Task: estimate the ωB97M-V//ωB97X-D3(BJ) result for gaseous Ni(NH2) (name: amidonickel) (remark: not checked against measurements).
Answer: vertical ionization energy 7.55 eV and vertical electron affinity 0.58 eV

Q: What does PBE0-D3(BJ)//ωB97X-D3(BJ) give for gaseous AuBr2 (name: gold dibromide) (remark: not checked against measurements)?
A: The vertical ionization energy is 9.92 eV, the vertical electron affinity is 4.02 eV, the adiabatic electron affinity is 4.10 eV and the anion vertical detachment energy is 4.21 eV.

Task: estimate the r²SCAN-D4//ωB97X-D3(BJ) result for gaseous InMe3(NHMe2) (name: (dimethylamine)trimethylindium) (remark: not checked against measurements).
Answer: vertical ionization energy 7.98 eV and adiabatic ionization energy 7.12 eV

Q: What does r²SCAN-D4//ωB97X-D3(BJ) give for gaseous n-Si4H10 (name: tetrasilane) (remark: this method's mean absolute error is over its lab check's limit)?
A: The vertical ionization energy is 9.47 eV and the adiabatic electron affinity is 0.35 eV.

Q: What does PBE0-D3(BJ)//ωB97X-D3(BJ) give for gaseous Co(acac)2 (name: bis(acetylacetonato)cobalt) (remark: not checked against measurements)?
A: The vertical ionization energy is 7.98 eV and the adiabatic ionization energy is 7.40 eV.

Q: What does B2GP-PLYP-D3(BJ)//ωB97X-D3(BJ) give for gaseous As(OH) (name: hydroxoarsenic) (remark: not checked against measurements)?
A: The vertical ionization energy is 8.50 eV, the adiabatic ionization energy is 8.36 eV, the vertical electron affinity is 0.60 eV, the adiabatic electron affinity is 0.73 eV and the anion vertical detachment energy is 0.80 eV.

Q: What does r²SCAN-D4//ωB97X-D3(BJ) give for gaseous Rh(Me-amd)(CO)2 (name: dicarbonyl(N,N'-dimethylacetamidinato)rhodium) (remark: not checked against measurements)?
A: The vertical ionization energy is 7.47 eV, the adiabatic ionization energy is 7.11 eV, the adiabatic electron affinity is 0.54 eV and the anion vertical detachment energy is 1.47 eV.

Task: estimate the ωB97M-V//ωB97X-D3(BJ) result for gaseous Hf(NMe2)4 (name: tetrakis(dimethylamido)hafnium (TDMAH)) (remark: not checked against measurements).
Answer: vertical ionization energy 7.58 eV and adiabatic ionization energy 6.95 eV

Task: estimate the r²SCAN-D4//ωB97X-D3(BJ) result for gaseous CH3CHF2 (name: 1,1-difluoroethane) (remark: this method's mean absolute error is over its lab check's limit).
Answer: vertical ionization energy 12.01 eV

Task: estimate the CCSD(T)//ωB97X-D3(BJ) result for gaseous HfS2 (name: hafnium disulfide) (remark: not checked against measurements).
Answer: vertical ionization energy 8.50 eV, adiabatic ionization energy 8.17 eV, vertical electron affinity 2.37 eV, adiabatic electron affinity 2.51 eV and anion vertical detachment energy 2.62 eV

Task: estimate the B2GP-PLYP-D3(BJ)//ωB97X-D3(BJ) result for gaseous BHFCl (name: chlorofluoroborane).
Answer: vertical ionization energy 12.38 eV and adiabatic ionization energy 11.95 eV

Task: estimate the r²SCAN-D4//ωB97X-D3(BJ) result for gaseous TaCl4(NSi2H6) (name: tetrachloro(disilylamido)tantalum) (remark: not checked against measurements).
Answer: vertical ionization energy 9.92 eV, adiabatic ionization energy 9.05 eV, vertical electron affinity 1.80 eV, adiabatic electron affinity 2.12 eV and anion vertical detachment energy 2.42 eV

Q: What does PBE0-D3(BJ)//ωB97X-D3(BJ) give for gaseous SiMe3(NHMe) (name: trimethyl(methylamino)silane) (remark: not checked against measurements)?
A: The vertical ionization energy is 8.31 eV and the adiabatic ionization energy is 7.84 eV.

Task: estimate the r²SCAN-D4//ωB97X-D3(BJ) result for gaseous TeOF2 (name: difluorooxotellurium) (remark: not checked against measurements).
Answer: vertical ionization energy 11.38 eV, adiabatic ionization energy 10.96 eV, vertical electron affinity 0.61 eV and anion vertical detachment energy 3.38 eV

Task: estimate the PBE0-D3(BJ)//ωB97X-D3(BJ) result for gaseous Al(OMe) (name: methoxoaluminium) (remark: not checked against measurements).
Answer: vertical ionization energy 8.79 eV and adiabatic ionization energy 8.68 eV

Q: What does PBE0-D3(BJ)//ωB97X-D3(BJ) give for gaseous HfCpMe2 (name: (cyclopentadienyl)dimethylhafnium) (remark: not checked against measurements)?
A: The vertical ionization energy is 6.20 eV, the adiabatic ionization energy is 5.89 eV, the vertical electron affinity is 0.16 eV, the adiabatic electron affinity is 0.25 eV and the anion vertical detachment energy is 0.30 eV.

Task: estimate the ωB97M-V//ωB97X-D3(BJ) result for gaseous V(SH)3 (name: tris(sulfanyl)vanadium) (remark: not checked against measurements; spin-contaminated).
Answer: vertical ionization energy 8.86 eV

Q: What does B2GP-PLYP-D3(BJ)//ωB97X-D3(BJ) give for gaseous SbCl2(SMe) (name: dichloro(methanethiolato)antimony) (remark: not checked against measurements)?
A: The vertical ionization energy is 9.42 eV, the adiabatic ionization energy is 8.96 eV, the vertical electron affinity is 0.33 eV, the adiabatic electron affinity is 1.68 eV and the anion vertical detachment energy is 2.94 eV.

Task: estimate the ωB97M-V//ωB97X-D3(BJ) result for gaseous SiEt(OMe)2 (name: ethyldimethoxosilicon) (remark: not checked against measurements).
Answer: vertical ionization energy 7.07 eV, adiabatic ionization energy 5.73 eV, vertical electron affinity 0.44 eV, adiabatic electron affinity 1.27 eV and anion vertical detachment energy 1.95 eV

Task: estimate the ωB97M-V//ωB97X-D3(BJ) result for gaseous PtMe2(cod) (name: (1,5-cyclooctadiene)dimethylplatinum) (remark: not checked against measurements).
Answer: vertical ionization energy 7.82 eV and adiabatic ionization energy 7.60 eV

Q: What does CCSD(T)//ωB97X-D3(BJ) give for gaseous ReH4 (name: rhenium tetrahydride) (remark: not checked against measurements)?
A: The vertical ionization energy is 8.12 eV, the adiabatic ionization energy is 8.16 eV, the vertical electron affinity is 1.34 eV, the adiabatic electron affinity is 1.55 eV and the anion vertical detachment energy is 3.16 eV.

Task: estimate the ωB97M-V//ωB97X-D3(BJ) result for gaseous CF3NO (name: trifluoronitrosomethane).
Answer: vertical ionization energy 10.96 eV, adiabatic ionization energy 9.85 eV and adiabatic electron affinity 1.79 eV

Task: estimate the B2GP-PLYP-D3(BJ)//ωB97X-D3(BJ) result for gaseous SbO2 (name: antimony dioxide) (remark: not checked against measurements).
Answer: vertical ionization energy 10.56 eV, vertical electron affinity 3.43 eV, adiabatic electron affinity 3.64 eV and anion vertical detachment energy 3.63 eV

Task: estimate the CCSD(T)//ωB97X-D3(BJ) result for gaseous SiHFBr2 (name: dibromofluorosilane).
Answer: vertical ionization energy 11.17 eV and adiabatic ionization energy 10.69 eV